DD-PBE0 on HSE06 geometries run on hafnon (hafnium silicate), nitrogen atom occupying an oxygen lattice site complexed with an yttrium atom occupying a hafnium lattice site, charge 0, spin 1, about Cs symmetry, nucleus: N with 1 Si at 1.77 Å, 1 Hf at 2.23 Å and 1 Y at 2.68 Å, part of the defect and with the most spin finished: ¹⁴N isotropic hyperfine coupling constant = 19.8 MHz, ¹⁴N dipolar HFCC A_dip (A∥ = A_iso + 2A_dip) = -21.1 MHz, e²Qq/h (¹⁴N) = -5.40 MHz, ∫(ρ↑ − ρ↓) dV over the atom's Voronoi cell = 1.699 electrons
DLPNO-CCSD(T)/CBS//B3LYP-D4 plus ωB97M-V/SMD solvation run on the aqueous cleavage of the Si-N bond of SiF3-NHSiH3 (a cluster model of silicon nitride) by acid hydrolysis with H3O⁺, no further explicit waters, etchant at 1 mol/L, associative path (remark: this method missed its lab check; with so few waters the separated reactants lie too high, so the etchant seems too reactive) finished: Gibbs free energy of association of the separated reactants into the reactant complex at 25 °C = 20.7 kJ mol⁻¹, relative Gibbs energy of TS1 (Si-O formation, 25 °C, separated reactants taken as zero) = 25.6 kJ mol⁻¹, ΔG(separated reactants → intermediate adduct) at 25 °C = -12.4 kJ mol⁻¹, Gibbs energy of the Si–N cleavage/H-transfer transition state TS2 at 25 °C relative to the reactants at infinite separation = 79.1 kJ mol⁻¹, free energy of the product complex with respect to the isolated reactants at 25 °C = -79.6 kJ mol⁻¹
r2SCAN+rVV10 on rev-vdW-DF2 geometries run on bare RuAl(110), ordered monolayer of the carboxylic acid C7HF5O2 (R-COOH → RCOO* + ½ H2, R = pentafluorophenyl), 3.99 molecules per nm², 2 per cell (remark: this kind of calculation missed its lab check; r2SCAN+rVV10's magnetism here may be an artefact; such changes were mostly too negative) finished: ΔΦ = 0.07 eV
HISS run on alpha-quartz silica (space group P3_221, #154), missing silicon atom complexed with a hydrogen interstitial, total spin moment of 1 μB in the 0 charge state and 0 μB in the -1 charge state, with a metastable structure in the -1 charge state (remark: the carrier moves to other atoms on the way, and a lower barrier may exist; one vibration describes it poorly; such barriers missed their lab check, and real ones can be far lower) finished: ΔEb for hole capture, q = -1 (classical, from potential energy curves along the configuration coordinate) = 2.11 eV, ΔEb for h⁺ capture (Marcus), initial charge state -1 = 0.58 eV
PBEsol on HSE06 geometries run on sapphire (alumina), bismuth atom occupying an aluminum lattice site, charge -1, spin 1/2, about C3 symmetry, nucleus: Al with 6 O at 1.88 to 1.99 Å, 3.2 Å from the atom with the most spin finished: ²⁷Al CQ = 2.01 MHz, ∫(ρ↑ − ρ↓) dV over the atom's Voronoi cell = 0.033 electrons
LAK ΔSCF on r2SCAN geometries run on a-In–Ga–Zn–O with cation ratio In:Ga:Zn = 3:1:1, O atom (neighbours Ga at 1.91 Å (which has 4 O), In at 2.08 Å (4 O), In at 2.22 Å (5 O), In at 2.38 Å (6 O); 2.84 Å from the defect) at an O vacancy holding one H (charge +1; as H on metal; the missing O was bonded to 4 In; nearest metals In at 2.1 Å, In at 2.2 Å, In at 2.6 Å, In at 2.6 Å and In at 3.7 Å) (remark: not checked against measurements; a learned potential made the glass; without the cell's charged background, about 0.2 eV higher per unit of positive charge) finished: oxygen 1s core-level binding energy minus its mean value in the film without defects = 0.86 eV
PBEsol on r2SCAN+rVV10 geometries run on a shorted capacitor of polar (Pca21) Hf0.5Zr0.5O2 (001) between Mo(110) electrodes, 8 cation planes thick, ordered alloy, bcc Mo strained to fit the film, abrupt single-domain model, polarization counted from cubic fluorite, with Zr in place of all the outermost cations at its top interface, polarized away from the top interface (remark: not checked against measurements) finished: electric field across the film thickness (negative when opposing the polarisation) = -1.6 MV/cm
rev-vdW-DF2 run on clean h-La2O3(0001) surface, ordered monolayer of the amine C4H11N (R-NH2 → RNH2*, R = butyl), 2.99 × 10¹⁴ molecules/cm², 2 per cell (remark: not checked against measurements) finished: per-molecule reaction energy ΔEr (from the uncoated surface and gaseous reactant, ΔEr < 0 favorable) = -0.99 eV, areal reaction energy ΔE/A (uncoated surface and gas as reference, ΔE < 0 favorable) = -3.0 eV/nm²